DFT results

We ran GGA-PBEsol on a neutral Te_Zr center (next to 12 Zr) in Zr₇Te (Fm3̄m) (supercell of 32 atoms, under zirconium-rich conditions) and found that its formation energy E_f is 0.47 eV. We ran SevenNet-0 (machine-learned potential) on a neutral Ni_Pd center in PdNi₂InSb (P3m1) (pure-element reservoirs, 30-atom supercell) and found that its formation energy E_f is 0.69 eV. We ran AM05 on a neutral V_Cr center in CrAl₇ (Fm3̄m) (supercell of 32 atoms, under aluminum-rich conditions) (remark: doubtful: it includes the strain energy of another functional's geometry) and found that its formation energy E_f is 0.43 eV. When a neutral V_Ca center in Ca₆Mg₂N (Fm3̄m) (pure-element reservoirs, 36-atom supercell) is calculated with GGA-PBEsol, the formation energy E_f is 1.35 eV. When a neutral Pt_Zr center in Zr₄PtSi (P4/mcc) (pure-element reservoirs, 24-atom supercell) is calculated with GAM (remark: doubtful: it includes the strain energy of another functional's geometry), the formation energy E_f is 0.01 eV. When a neutral Pt vacancy in Pt2Pd3 (I4/mmm) (25-atom cell, Pd-rich) is calculated with optB88-vdW (remark: doubtful: it includes the strain energy of another functional's geometry), the formation energy E_f is 0.98 eV. When a neutral V_Au center in Ni₂AuSn₂ (P3m1) (pure-element reservoirs, 30-atom supercell) is calculated with SevenNet-l3i5 (machine-learned potential), the formation energy E_f is 0.43 eV. When a neutral Pb_Li center (site 2 of 2) in Li₂CaPbCl₆ (R3) (pure-element reservoirs, 30-atom supercell) is calculated with LDA (remark: doubtful: it includes the strain energy of another functional's geometry), the formation energy E_f is 3.22 eV. When a neutral Nᵢ center in RhIn₅ (Pmma) (supercell of 24 atoms, under rhodium-rich conditions) is calculated with PET-MAD-S 1.6 (machine-learned potential), the formation energy E_f is 0.95 eV. We ran HSE06 on a neutral As_In center (site 3 of 4) in In₄Al₃AsSb₆ (P1) (pure-element reservoirs, 28-atom supercell) (remark: doubtful: it includes the strain energy of another functional's geometry) and found that its formation energy E_f is 1.71 eV. When a neutral V_La center (8-fold site) in La₃In₃Ga (P1̄) (pure-element reservoirs, 28-atom supercell) is calculated with MACE-MPA-0 (machine-learned potential), the formation energy E_f is 2.43 eV. When a neutral Sn_Ti center in Ti₃SnH (Pm3̄m) (pure-element reservoirs, 35-atom supercell) is calculated with HSE06 (remark: doubtful: it includes the strain energy of another functional's geometry), the formation energy E_f is 0.95 eV.